Computed values

compound; space group; system; functional; result
strontium gallate; #14; -; r2SCAN meta-GGA; "highest lattice vibrational frequency 804 cm^-1; maximum ω_LO(Γ) 804 cm^-1; mean vibrational frequency 345 cm^-1; Debye characteristic temperature from the first moment of the phonon spectrum 662 K; widest phononic band gap 55 cm^-1; zero-point vibrational energy (ZPVE) 64.2 meV/atom"
DySBr; #59; at 600 K; r2SCAN+rVV10; "lattice thermal conductivity κ_L 1.5 W/mK; lattice thermal conductivity κ_pure of isotopically pure material 1.5 W/mK; lattice thermal conductivity at a crystallite size of 100 nm 1.2 W/mK; lattice thermal diffusivity α_L 1.0 mm²/s; constant-volume heat capacity 1.41 MJ/(m³ K); heat-capacity-weighted anharmonic linewidth-to-frequency ratio in percent 4.3"
Ga4SbAs3; #215; -; r2SCAN+rVV10; "mean coefficient of linear thermal expansion at 100 K 3.1 ppm/K; mean coefficient of linear thermal expansion at 200 K 5.7 ppm/K; mean coefficient of linear thermal expansion at 300 K 6.5 ppm/K; mean coefficient of linear thermal expansion at 400 K 6.7 ppm/K; mean coefficient of linear thermal expansion at 500 K 6.9 ppm/K; mean coefficient of linear thermal expansion at 700 K 7.0 ppm/K"
Ba2BeP2; Ibam; at 600 K; r2SCAN+rVV10; "third-order anharmonic force in classically sampled thermal configurations as a percent of the harmonic force 28; four-phonon percentage of the total scattering rate of heat-carrying phonons 13; percentage contribution of tunneling to thermal conductivity 10"